DFT results

MgScCu2 (Fm-3m), (110) surface, 6.7 Å film by r2SCAN meta-GGA → work function 3.7 eV
LaRhGeO (P4/nmm, No. 129), (101) face, 11.1 Å thick film by r2SCAN meta-GGA → work function 2.6 eV
ZrAuIn (P63mc), (11-20) surface, 6.9 Å film by r²SCAN+SOC → work function 4.5 eV
Hf6FeNi (I4/mmm), (100) surface, 6.7 Å film by r2SCAN meta-GGA → work function 3.9 eV